* hydroxyl-covered monoclinic HfO$_{2}$($\bar{1}$11) with OH densities of 2.3 nm⁻² (terminal) and 2.3 nm⁻² (bridging), surface Hf atom (bonded to 6 O and H; 1.7 Å below the adsorbate-free surface's top heavy atom; one of 2 alike) beside intact adsorbed SiH2(NMe2)2, coverage = 0.76/nm2: r2SCAN on r2SCAN+rVV10 geometries (remark: a bond of the surface opens) Bader atomic charge q(Hf) in the electronic ground state 2.60 e, final-state Bader charge of Hf, including the core-hole charge 2.73 e, range (max − min) of Hf 4f7/2 shifts over like atoms in the initial-state approximation 0.24 eV